Calculated properties

Within r2SCAN, crystalline Y on amorphous ZrO2 with 4.5 O/nm² between them (remark: a learned potential made the glass; this method failed its lab check) is found to have an effective workfunction Φ_eff of 3.314 eV.
Within r2SCAN, a-ZrO₂ with a crystalline Mo₃Ta metal gate (remark: a learned potential made the glass; this method failed its lab check) is found to have an effective workfunction Φ_eff of 4.009 eV.
Within r2SCAN, crystalline W3TiC4 on amorphous HfSiO4 (remark: a learned potential made the glass; this method failed its lab check) is found to have an effective workfunction Φ_eff of 4.650 eV.
Within r2SCAN, a-Al₂O₃ with a Pt₃Ir metal gate (remark: a learned potential made the glass; this method failed a lab check: effective work function on HfO₂) is found to have an effective workfunction Φ_eff of 5.335 eV.